Calculations on interstitial H in amorphous SnO2 (Fermi level at the conduction band minimum, against ½H2) with HISS (remark: a learned potential made the glass; the activation energy is too high, to judge by measurements on In-Ga-Zn oxides) yield a σ(E_f,min + Em,LR) over samples, q = +1 of 0.19 eV.

With r2SCAN meta-GGA, we obtain for interstitial H in amorphous In2O3 (in cells of 150 atoms) (EF at the CBM, referenced to ½H2) (remark: a learned potential made the glass; the activation energy is too high, to judge by measurements on In-Ga-Zn oxides) a σ(E_f,min + Em,LR) over samples, q = +1 of 0.06 eV.

Calculations on interstitial H in amorphous In-Ga-Mg oxide (In:Ga:Mg = 1:1:1) (Fermi level at the conduction band minimum, against ½H2) with DD-PBE0 (remark: a learned potential made the glass; the activation energy is too high, to judge by measurements on In-Ga-Zn oxides) yield a σ(E_f,min + Em,LR) over samples, q = +1 of 0.10 eV.